Computed values

Crystal & Space group & Method & First bright exciton energy with spin-orbit correction [eV] \\
\hline
Br4 Ho1 Rb1 & C2/c & derived from HSE06, and from the Bethe-Salpeter equation (on r2SCAN's bands, from G0W0's gap), with any spin-orbit correction & 5.91 \\
bixbyite dysprosium oxide & - & derived from HSE06, and from the Bethe-Salpeter equation (on r2SCAN's bands, from G0W0's gap), with any spin-orbit correction & 5.69 \\
Ba3 O9 Sc4 & R$\bar{3}$m & derived from HSE06, and from the Bethe-Salpeter equation (on r2SCAN's bands, from G0W0's gap), with any spin-orbit correction & 5.29 \\